DFT results

Compound, Space group, Case, Functional, Remark, Result
tetragonal W₂B, "I4/mcm, No. 140", -, PBEsol+SOC, -, DOS within ~0.4 eV of EF 0.531 states/eV per atom
NbMoS2Se2, Pm, -, r²SCAN+D3(BJ), -, DOS within ~0.4 eV of EF 0.346 states/eV per atom
cubic Ti₆PtAu, "Pm3̄, No. 200", "neutral Ti_Au, 32 atoms per supercell", HISS, -, DOS within ~0.4 eV of EF 0.764 states/eV per atom
tetragonal CaPtAs, "I4₁md, No. 109", "Si_As (site 1 of 3), doped with 16.7% silicon", DFT-PBEsol, -, DOS within ~0.4 eV of EF 0.421 states/eV per atom
Mg9In2Al, P4/mmm, "neutral Mg-on-In antisite, 48-atom cell", DFT (LDA), -, DOS within ~0.4 eV of EF 0.405 states/eV per atom
Ba3Zn4Ge2, C2/m, -, DFT-r2SCAN, -, DOS within ~0.4 eV of EF 0.536 states/eV per atom
PtVMoSe₆, -, 2D slab, optB86b-vdW, -, DOS within ~0.4 eV of EF 0.447 states/eV per atom
Sr7Pd2Ag2, Imm2, "neutral Sr vacancy (next to 3 Ag and 2 Pd), 33-atom cell", DFT-HSE06, doubtful: a label or description may not fit the structure that was computed, DOS within ~0.4 eV of EF 0.477 states/eV per atom
triclinic Y₆As₂SbBi₃, "P1̄, No. 2", "La_Y (next to 3 As and 3 Bi), 1/18 substitution", DFT-PBEsol, -, DOS within ~0.4 eV of EF 0.202 states/eV per atom
orthorhombic FeCo₂Al₈, "Immm, No. 71", -, MVS, not the ground state, DOS within ~0.4 eV of EF 0.269 states/eV per atom; spin polarization near the Fermi level -7.19 %; largest atomic spin magnetic moment 1.830 μ_B
orthorhombic Ti₁₃Si₃, "Pmm2, No. 25", "neutral Vac_Si (site 1 of 3), 32 atoms per supercell", DFT-r2SCAN, -, DOS within ~0.4 eV of EF 0.964 states/eV per atom
V4CrW, P2/m, -, AM05, -, DOS within ~0.4 eV of EF 1.189 states/eV per atom
trigonal TiSi₃TaC₅, "P3m1, No. 156", "neutral Vac_C (site 1 of 5), 40 atoms per supercell", DFT-HSE06, -, DOS within ~0.4 eV of EF 0.128 states/eV per atom
Ti3Si, Cmcm, "Ge substituting for Si, 1 in 8", DFT-r2SCAN, "doubtful: the cells may differ in a second way, such as a distortion that only some of them made, so their differences needn't come from the stated change", DOS within ~0.4 eV of EF 0.981 states/eV per atom
rhombohedral MgFeSn₂O₆, "R3, No. 146", "neutral Sn_Fe, 40 atoms per supercell", r²SCAN+rVV10, -, DOS within ~0.4 eV of EF 0.044 states/eV per atom; spin polarization near the Fermi level -90.41 %; net spin magnetic moment per cell 12 μ_B; largest atomic spin magnetic moment 3.509 μ_B
hexagonal BaHfAs₂, "P6₃/mmc, No. 194", "neutral Vac_Hf, 32 atoms per supercell", r²SCAN+D3(BJ)+SOC, -, DOS within ~0.4 eV of EF 0.317 states/eV per atom